Calculated properties

CrFeRuGa [No. 44] was studied in DFT-r2SCAN, where its EFG Vzz (Ru) equals 3.55 ×10²¹ V/m², its EFG asymmetry (Ru) equals 0.32, its Ru quadrupolar coupling constant CQ (absolute value) equals 39.5 MHz, its highest pure quadrupole resonance frequency of ruthenium equals 11.6 MHz, its EFG Vzz (Ga) equals -2.11 ×10²¹ V/m² and its EFG asymmetry (Ga) equals 0.73.